DFT results

| formula | symmetry | case | theory | remark | equilibrium activation energy of diffusion by Zr vacancies, from its most stable site (Zr-rich) [eV] | equilibrium activation energy of diffusion by N vacancies, from its most stable site (Zr-rich) [eV] | equilibrium activation energy of diffusion by Zr vacancies, from its most stable site (N-rich) [eV] | equilibrium activation energy of diffusion by N vacancies, from its most stable site (N-rich) [eV] |
|---|---|---|---|---|---|---|---|---|
| zirconium(III) nitride | Fm-3m, #225 | Si impurity, element-rich limits at μ<sub>i</sub> = μ<sub>i</sub>(pure element) or where a vacancy formation energy reaches zero, other compounds neglected | DFT (r2SCAN) | this method missed its lab check | 7.98 | 3.18 | 3.28 | 7.35 |